{"formula": "Al₂SnS", "sg": "I4̄2d", "xc": "DFT (PBEsol)", "Debye temperature derived from elastic moduli [K]": 306.8}
{"formula": "HfNbMo₂", "sg": "Fm3̄m", "xc": "DFT (PBEsol)", "Debye temperature derived from elastic moduli [K]": 274.5}
{"formula": "Al₂SnO₅", "sg": "Cmcm", "xc": "DFT (PBEsol)", "Debye temperature derived from elastic moduli [K]": 617.4}
{"formula": "KRb₂TeF", "sg": "P4/mmm", "xc": "DFT (PBEsol)", "Debye temperature derived from elastic moduli [K]": 196.5}
{"formula": "HgZn₃SeTe₃", "sg": "Pmm2", "xc": "DFT (PBEsol)", "Debye temperature derived from elastic moduli [K]": 202.1}
{"formula": "titanium orthosilicate", "sg": "I4̄m2", "xc": "DFT-LDA", "Debye temperature derived from elastic moduli [K]": 453.7}
{"formula": "Ca₂Rh₂Ag", "sg": "Immm", "xc": "DFT (PBEsol)", "Debye temperature derived from elastic moduli [K]": 265.5}
{"formula": "TiTaMnIr", "sg": "F4̄3m", "xc": "DFT (PBEsol)", "Debye temperature derived from elastic moduli [K]": 271.9}
{"formula": "ZrTaW₈", "sg": "P1̄", "xc": "DFT (PBEsol)", "Debye temperature derived from elastic moduli [K]": 343.7}
{"formula": "CsKNa₂Te₂", "sg": "P4mm", "xc": "DFT (PBEsol)", "Debye temperature derived from elastic moduli [K]": 148.9}
{"formula": "MgScCu", "sg": "I4mm", "xc": "optPBE-vdW", "Debye temperature derived from elastic moduli [K]": 367.9}
{"formula": "TaZnGaGe", "sg": "I4̄m2", "xc": "HSE06 hybrid DFT", "Debye temperature derived from elastic moduli [K]": 372.0}
{"formula": "ZrTiC₂", "sg": "Pmmn", "xc": "DFT (PBEsol)", "Debye temperature derived from elastic moduli [K]": 779.9}
{"formula": "TiNbMoAl", "sg": "P4mm", "xc": "DFT (PBEsol)", "Debye temperature derived from elastic moduli [K]": 438.6}
{"formula": "YScCuAg", "sg": "P4mm", "xc": "DFT (PBEsol)", "Debye temperature derived from elastic moduli [K]": 298.6}
{"formula": "Y2Si3N6", "sg": "C2/m", "xc": "DFT (PBEsol)", "Debye temperature derived from elastic moduli [K]": 627.2}